DFT results

CaReF6 (space group R-3), +2% biaxial strain in the (11-20) plane, other dimensions held by DFT (PBEsol) (remark: without LO-TO splitting) → highest zone-center phonon frequency 644 cm⁻¹
magnesium zinc selenide Mg4ZnSe5 (space group R3m), using the Mg4ZnS5 cell parameters by DFT (PBEsol) (remark: without LO-TO splitting) → highest zone-center phonon frequency 389 cm⁻¹